First-principles data

Task: estimate the DFT (LDA) result for Cr2Se2ClI (Pmm2) (+3% biaxial strain in the (001) plane).
Answer: magnetization M 1.00 μ_B/atom

Q: What does DFT-PBEsol give for Ir₄Zn₃Si (I4/mmm, No. 139)?
A: The lowest Γ-point phonon frequency excluding acoustic modes (imaginary reported as negative) is 87.42 cm^-1.

Q: What does DFT (LDA) give for CsZnInCl6 (P312) (remark: doubtful: it includes the strain energy of another functional's geometry)?
A: The formation energy is -1.51 eV per atom.

Q: What does MS1 give for Ni₂CoGaO₆ (R3, No. 146)?
A: The largest local magnetic moment (spin contribution) is 1.478 μB.

Task: estimate the hybrid DFT (HSE06) result for Sn3Br2I4 (P-3m1) (at 4 GPa).
Answer: computed lowest direct bandgap 1.894 eV

Task: estimate the DFT (r2SCAN) result for Sr₃In₂O₅Se (P4/mmm, No. 123).
Answer: mean atomic volume 17.5 Å^3/atom

Task: estimate the DFT (LDA) result for Ba2TlNbO6 (R-3) (+0.8% uniaxial strain along [0001]) (remark: doubtful).
Answer: harmonic mean of the directional hole effective masses 0.695 mₑ

Q: What does r²SCAN+D3(BJ) give for Cl (Cmce, No. 64)?
A: The structural energy difference relative to the P21/c form is -10.97 meV atom⁻¹.

Task: estimate the SevenNet-l3i5 (machine-learned potential) result for BaAl2B2O7 (Cmcm).
Answer: formation energy -2.84 eV per atom

Q: What does r²SCAN+rVV10 give for AlB₅N₄P₂ (P6̄m2, No. 187)?
A: The lattice parameter a is 2.863 angstrom, the c lattice constant is 20.26 angstrom, the ρ is 2.297 g/cc and the mean nearest-neighbor separation is 1.674 angstrom.

Task: estimate the DFT (r2SCAN) result for B20 PtAl (P2₁3, No. 198) (+1.5% uniaxial strain along [110], other dimensions held).
Answer: average DOS within approximately ±0.2 eV of the Fermi level 0.198 states/eV per atom, strain energy 3.133 meV atom⁻¹ and applied uniaxial stress (σ > 0 for tension) 4.446 GPa

Q: What does DFT-PBEsol give for VNi₄Si₅ (P3m1, No. 156)?
A: The formation energy is -0.40 eV per atom.

Task: estimate the DFT (r2SCAN) result for Fe₃Co (Immm, No. 71) (+3% biaxial strain in the (010) plane).
Answer: computed electronic band gap 0.00 eV

Q: What does DFT (r2SCAN) give for ScZrTaO₆ (P4₂nm, No. 102) (+2.25% shear strain between [001] and [110])?
A: The mean nearest-neighbor separation is 2.017 angstrom, the shortest center-to-vertex distance in the Sc coordination polyhedron is 2.101 angstrom and the distance from Sc to its farthest first-shell neighbor is 2.148 angstrom.

Q: What does PET-OMat-S (machine-learned potential) give for Ru4Co3 (I4/mmm)?
A: The mean atomic volume is 12.6 Å^3/atom.

Q: What does EV93 give for MgTiO3 (Cmcm)?
A: The mean clamped-ion dielectric constant is 5.500 and the zero-frequency electronic refractive index (directional average) is 2.345.
Experimentally, MgTiO3 (geikielite (hexagonal), R-3) has a refractive index of 2.19 (mean index).

Task: estimate the PET-OMat-S (machine-learned potential) result for Fe₇Rh₃PdNi₃ (P4mm, No. 99).
Answer: mean atomic volume 12.3 Å^3/atom

Task: estimate the BEEF-vdW result for Ba₂RuCdO₆ (Fm3̄m, No. 225).
Answer: mean atomic volume 15.0 Å^3/atom

Task: estimate the TASK result for PtS₂Cl₆ (P1̄, No. 2) (remark: doubtful).
Answer: harmonic mean of the directional hole effective masses 1.964 mₑ

Task: estimate the DFT (r2SCAN) result for LuCuCdAs₂ (P3m1, No. 156).
Answer: formation energy -0.70 eV per atom

Q: What does r²SCAN+D3(BJ) give for Ti₃S₄SeTe (P3m1, No. 156) (at 4 GPa)?
A: The mean atomic volume is 19.1 Å^3/atom.

Q: What does MACE-MPA-0 (machine-learned potential) give for MgSnP₂O₈ (C2/m, No. 12) (+1% biaxial strain in the (010) plane)?
A: The mean atomic volume is 12.2 Å^3/atom.

Q: What does DFT-PBEsol give for Ba₄BiO₆ (R3̄c, No. 167)?
A: The average DOS within approximately ±0.4 eV of the Fermi level is 0.235 states/eV per atom.

Task: estimate the B1WC result for NaGaTe₂ (P4̄m2, No. 115) (on the lattice of AgGaTe2).
Answer: onset energy of strong light absorption (abs. coeff. 10/μm) 2.697 eV, optical reflectance for 589 nm light 22.52 %, refractive index at 589 nm 2.785, absorption index k at 589 nm 0.226, refractive index at 193 nm 2.528 and absorption index k at 193 nm 2.036

Task: estimate the HSE12 result for Ca2CrO3I (P4/nmm).
Answer: computed electronic band gap 4.11 eV

Q: What does G0W0+BSE give for C₇H₄BrNO (P2₁, No. 4) (at 1 GPa)?
A: The binding energy of the first direct exciton is 1.002 eV, the EX (lowest bright state) is 4.016 eV and the index of refraction n at a wavelength of 589 nm accounting for electron-hole attraction is 1.875.

Q: What does r²SCAN+D3(BJ) give for CuC₂N₃ (Cmcm, No. 63) (+3.6% shear strain between [001] and [100])?
A: The onset energy of strong light absorption (abs. coeff. 10/μm) is 2.785 eV, the optical reflectance for 589 nm light is 17.54 %, the refractive index at 589 nm is 2.441, the absorption index k at 589 nm is 0.000, the refractive index at 193 nm is 1.603 and the absorption index k at 193 nm is 1.150.

Q: What does SCAN give for PbSn₂HgSe₄ (Imma, No. 74) (Imma order with 62% unlike pairs) (remark: doubtful: it includes the strain energy of another functional's geometry)?
A: The formation energy is -0.32 eV per atom.

Q: What does HSE06+D3 give for C₆F₈O₄ (P1̄, No. 2) (at 3 GPa)?
A: The mean atomic volume is 10.5 Å^3/atom.

Task: estimate the mBEEF result for Ta₃Nb (Cmcm, No. 63) (+1.12% shear strain between [001] and [100]).
Answer: average DOS within approximately ±0.2 eV of the Fermi level 1.349 states/eV per atom

Q: What does DFT (r2SCAN) give for NbW2Se4Te2 (P3m1) (remark: doubtful: it includes the strain energy of another functional's geometry)?
A: The formation energy is -0.51 eV per atom.

Task: estimate the AK13 result for Cd₂Zn₂SeTe₃ (P4̄m2, No. 115).
Answer: computed electronic band gap 1.89 eV